Computed values

PBEsol run on Hf5TiRh4 [P4/mmm], (101) surface, 9.6 Å film finished: density of states within about 0.2 eV of the Fermi energy = 1.063 states/eV per atom
LDA run on Mg3YCu3 [P63/m], (0001) surface, 10.9 Å film finished: density of states within about 0.2 eV of the Fermi energy = 0.535 states/eV per atom
PBEsol run on TiFe2Al [Fm-3m] finished: density of states within about 0.2 eV of the Fermi energy = 0.891 states/eV per atom, ⟨v_F⟩ = 2.162 10⁵ m/s, spin polarization around the Fermi energy = -73.68 %, maximum spin magnetic moment on a single atom = 0.584 μB
PBEsol run on InPdTiZr [#99], (1 1 0) face, 6.4 Å thick film finished: density of states within about 0.2 eV of the Fermi energy = 0.865 states/eV per atom
PBEsol run on Ag2As2CaLi2 [#166] finished: density of states within about 0.2 eV of the Fermi energy = 0.136 states/eV per atom
r2SCAN run on Al4MgY [#71], (1 0 0) face, 4.5 Å thick film finished: density of states within about 0.2 eV of the Fermi energy = 0.612 states/eV per atom
BEEF-vdW run on MgSn5 [#189], (10-10) face, 9.8 Å thick film finished: density of states within about 0.2 eV of the Fermi energy = 0.498 states/eV per atom
PBEsol run on GeNiTa [#62], (1 0 0) face, 6.2 Å thick film finished: density of states within about 0.2 eV of the Fermi energy = 1.037 states/eV per atom
rev-vdW-DF2 run on Ag2InY, (110) film, roughly 10 angstroms thick finished: density of states within about 0.2 eV of the Fermi energy = 0.593 states/eV per atom
r2SCAN run on AlCrFeW [#216] finished: density of states within about 0.2 eV of the Fermi energy = 0.704 states/eV per atom, ⟨v_F⟩ = 2.157 10⁵ m/s, spin polarization around the Fermi energy = -97.13 %, C44 = 152.3 GPa, maximum spin magnetic moment on a single atom = 0.985 μB
vdW-DF2 run on AuInPd2Sn2, (10-10) film, roughly 12 angstroms thick, using the ordered phase's crystallographic axes, outermost tin atoms replaced by bismuth finished: density of states within about 0.2 eV of the Fermi energy = 0.332 states/eV per atom
PBEsol run on AuRh2Zr2 [#127] finished: density of states within about 0.2 eV of the Fermi energy = 0.718 states/eV per atom, G_VRH = 49.99 GPa, isotropic Young's modulus in the Voigt–Reuss–Hill (VRH) scheme = 136.9 GPa, C11 = 225.7 GPa, C12 = 156.9 GPa, C13 = 150.2 GPa
HSE06 run on Au4Ga2Y3 [#12], (0 0 1) face, 7.7 Å thick film finished: density of states within about 0.2 eV of the Fermi energy = 0.560 states/eV per atom
PBEsol run on Au8SnZn2 [#12], (1 0 0) face, 21.2 Å thick film finished: density of states within about 0.2 eV of the Fermi energy = 0.282 states/eV per atom
PBEsol run on Ir2NbTiY [#119], (1 0 0) face, 4.3 Å thick film finished: density of states within about 0.2 eV of the Fermi energy = 0.887 states/eV per atom
PBEsol run on As3MoPTa3 [#8] finished: density of states within about 0.2 eV of the Fermi energy = 0.381 states/eV per atom, G_VRH = 110.3 GPa, isotropic Young's modulus in the Voigt–Reuss–Hill (VRH) scheme = 279.6 GPa, isotropic Poisson ratio (VRH) = 0.267, polycrystalline P-wave velocity = 5.523 km s⁻¹, shear sound speed (polycrystalline) = 3.112 km s⁻¹